Calculated properties

[DFT (r2SCAN)] CaLa2O4 (Cmce), (001) face (remark: perhaps lowered by a distortion): specific surface energy = 0.61 J m-2
[DFT (r2SCAN)] Ti5Ru (C2/m), (001) surface: specific surface energy = 2.22 J m-2
[DFT (r2SCAN)] YFe5Ga7 (Imm2), (101) face: specific surface energy = 1.47 J m-2
[DFT (r2SCAN)] AgCuHgSiS4 (Pc), (010) face: specific surface energy = 0.21 J m-2